First-principles data

Q: What does OFR2 give for B2 FeCo in Pm-3m?
A: The net magnetization is 2.30 μB per atom.
Measurements on it find a saturation moment per atom of 2.42 μB (ordered alloy).

Task: estimate the r2SCAN result for Li3Ca2PN4 in C2/m, #12.
Answer: net magnetization 0.00 μB per atom